| Crystal | Symmetry | System | Theory | Remark | Quadrupole coupling eQVzz/h of ²⁷Al [MHz] | Net spin on the atom (in its Voronoi cell) [electrons] |
|---|---|---|---|---|---|---|
| wurtzite AlN | P63mc | C on N's site next to O on N's site, charge -1, spin 1/2, about Cs symmetry, nucleus: Al with 4 N at 1.86 to 1.91 Å, 3.11 Å from the atom with the most spin, mean of 2 alike | DD-PBE0 on HSE06 geometries | this charge is never the stable one | -3.37 | 0.011 |
| corundum (Al2O3) | - | Au dopant on an Al site, charge 0, spin 1, about C3 symmetry, nucleus: Al with 6 O at 1.84 to 1.97 Å, 2.85 Å from the atom with the most spin, mean of 3 alike | PBEsol on HSE06 geometries | - | -1.98 | -0.002 |